DFT results

[DFT-r2SCAN] Ca2 Ir2 Pt1 (#71): absorption cross section per particle volume (C_abs/V) for a small sphere immersed in water, 400 to 700 nm = 14 μm²/μm³, absorption cross section per particle volume (C_abs/V) for a small sphere immersed in water, 700 to 1350 nm = 4.7 μm²/μm³
[DFT-r2SCAN] In1 Pd4 Pt7 (#2): Pt–Pt nearest-neighbor distance = 2.75 Å, Pd–Pd nearest-neighbor distance = 2.77 Å, Pd–Pt nearest-neighbor distance = 2.77 Å, Pd–In nearest-neighbor distance = 2.78 Å